Simulation summary

beta-gallium(III) oxide, Li$_{Ga}$, on the Ga site with 4 O neighbours at a mean 1.84 Å, net spin 2 μB at charge 0 and 1 μB at charge -1 by HSE06 + one-dimensional multiphonon theory (remark: the carrier changes its orbital on the way; the host also self-traps holes; from an extrapolated curve; near or past the s-wave limit, so it only shows fast capture; such values missed their lab check badly, and real capture can be far faster) -> hole-capture cross section of the -1 charge state at 300 K, direct multiphonon process 6e-14 cm², hole-capture cross section of the -1 charge state at 150 K, direct multiphonon process 1.2e-13 cm², hole-capture cross section of the -1 charge state at 450 K, direct multiphonon process 3.9e-14 cm², direct multiphonon rate coefficient for hole capture at T = 300 K into the defect with initial charge q = -1 3.6e-07 cm³/s, apparent activation energy E$_{σ}$ for hole capture at charge -1, from the cross-section near 300 K -0.03 eV
4H-silicon carbide, (Cl$_{C}$–Vac$_{C}$) defect complex, on the hexagonal site of C and the hexagonal site of C, net spin 1 μB at charge +2 and 0 μB at charge +1, in a metastable form at charge +2 by HISS + one-dimensional multiphonon theory with HSE06 coupling (remark: other routes probably dominate; such values missed their lab check badly, and real capture can be far faster) -> direct multiphonon-emission cross section for conduction-band electron capture at 300 K, q = +2 2.8e-21 cm²